formula & system & functional & remark & length of the new Hf-O bond in the product [Å] & length of the new C-Hf bond in the product [Å] \\
\hline
amorphous HfO$_2$ with 6.7 OH/nm² & reaction Hf(MeCp)2Me(OMe) → Hf(MeCp)2(OMe)* + Me* (Hf(MeCp)2Me(OMe) = methoxo(methyl)bis(methylcyclopentadienyl)hafnium), A = 1.19 nm² per cell & r2SCAN+rVV10 & one patch of a glass that a learned potential made; other bonds change too & 2.12 & 2.32 \\